DFT results

double perovskite La2NiIrO6
functional: r2SCAN+U
energy cost of O2 loss: 3.54 eV per molecule
first-stage gravimetric O2 release capacity: 1.3 %

Ca2NiIrO6 (P21/c, No. 14)
functional: r2SCAN+U
energy cost of O2 loss: 1.67 eV per molecule
first-stage gravimetric O2 release capacity: 1.9 %

Sr2NiIrO6 (Pmn21)
functional: r2SCAN+U
remark: the crystal is unstable
energy cost of O2 loss: 2.57 eV per molecule

Ba2NiNbO6 (P63mc, No. 186)
functional: r2SCAN+U
remark: the crystal is unstable
energy cost of O2 loss: 1.09 eV per molecule